With r2SCAN, we obtain for Al4NiPtRu2 [P4/mmm, no. 123] a density of states within about 0.2 eV of the Fermi level of 0.252 states/eV per atom.
Calculations on α-AuTi with MS-B86bl yield a density of states within about 0.4 eV of the Fermi level of 0.555 states/eV per atom.
Calculations on a neutral H interstitial in SrZrCu10 [Pmmm] (24-atom cell) with HISS yield a density of states within about 0.4 eV of the Fermi level of 0.334 states/eV per atom.
Calculations on a sheet of IrPS3Se [C2/m] (1 layer) with rVV10 yield a formation energy of -0.25 eV per atom.
With PBEsol, we obtain for CuCaP2 [Cmcm, no. 63] a formation energy of -0.66 eV per atom.
With SCAN, we obtain for the (110) surface of TiSiC2 [Pmc21] (11.4 Å film) an ionization energy of 4.45 eV.
With vdW-DF3-opt1, we obtain for a sheet of PtPd2Te3Se3 [R3] (4 layers) a density of states within about 0.2 eV of the Fermi level of 0.402 states/eV per atom.
Calculations on La on the Ca site (La_Ca) in InNi4Ca2Sb3 [C222, no. 21] (1 in 6) with r2SCAN yield a substitution energy of -0.92 eV.
Calculations on the (100) facet of CuNiLaSi2 [P4/nmm, no. 129] (4.1 Å film) with r2SCAN yield a work function of 2.82 eV.
Calculations on the (110) facet of Cu4Mo [I4/mmm, no. 139] (7.2 Å film) with r2SCAN yield a mean distance to the nearest neighbour of 2.468 Å, a distance between the film's outermost nuclei of 5.374 Å and a shortest distance between two atoms of 2.427 Å.
With r2SCAN, we obtain for Mg2Pd9In [P4/mmm] a density of states within about 0.4 eV of the Fermi level of 0.790 states/eV per atom.
Calculations on AlGaBaTe4 [P4/nbm, no. 125] with BEEF-vdW yield a formation energy of -0.87 eV per atom.
With PBEsol, we obtain for the (10-10) facet of MoY6Sb2 [P-62m, no. 189] (21.0 Å film) a surface energy of 0.98 J/m².
With HSE06, we obtain for a slab model of the (100) surface of Bi2CsF7 (about 7 Å thick (on the ordered crystal's own axes), with Cl for the outermost F) an ionization energy of 8.04 eV.
With PBEsol+DMFT, we obtain for Sb on the Te site (Sb_Te) (site 2 of 3) in Pt3VSe5Te3 [P3m1, no. 156] (1 in 9) a largest lasting moment of a d shell in the paramagnet of 1.943 μB and a largest instantaneous moment of a d shell of 2.462 μB.
Calculations on Sc on the Ta site (Sc_Ta) in C14 Laves phase Co2Ta (1 in 12) with HSE06 (remark: doubtful) yield a substitution energy of -0.32 eV.